| Crystal | Symmetry | Theory | ⟨d_NN⟩ (Ru site, 10-fold coordination) [angstrom] |
|---|---|---|---|
| Ru2Ni2SiGe3 | Pm | DFT-PBEsol | 2.635 |
| PtRuNi2Si4 | Pm | DFT-PBEsol | 2.598 |
| Ru8GeSi7 | Cm | DFT-PBEsol | 2.639 |
| Ir2PtRuSi4 | Pm | DFT-PBE | 2.667 |